Computed values

## HfO2 (Pca21), Mg on Hf's site next to N on O's site, charge +2, spin 1/2, on the O site with 3 Hf at a mean 2.10 Å, about C1 symmetry, nucleus: O with 4 Hf at 2.10 to 2.34 Å, 3.63 Å from the atom with the most spin
HSE06 results
remark: the electron may be partly the host's own
isotropic ¹⁷O hyperfine coupling a: -2.83 MHz
axial ¹⁷O hyperfine coupling b (A∥ = a + 2b): -1.39 MHz
quadrupole coupling eQVzz/h of ¹⁷O: 0.97 MHz
field-gradient asymmetry η: 0.71
net spin on the atom (in its Voronoi cell): 0.008 electrons
net p spin on the atom (in its PAW sphere): 0.006 electrons

## θ-Al2O3, Mg_Al-Mg_Al complex, charge +1, spin 3/2, on the Al site with 4 O at a mean 1.77 Å and the Al site with 6 O at a mean 1.93 Å, about C1 symmetry, nucleus: O with 1 Al at 1.88 Å and 2 Mg at 1.91 to 2.06 Å, with the most spin
PBEsol on HSE06 geometries results
isotropic ¹⁷O hyperfine coupling a: -7.03 MHz
axial ¹⁷O hyperfine coupling b (A∥ = a + 2b): -28.5 MHz
quadrupole coupling eQVzz/h of ¹⁷O: -9.68 MHz
net spin on the atom (in its Voronoi cell): 0.607 electrons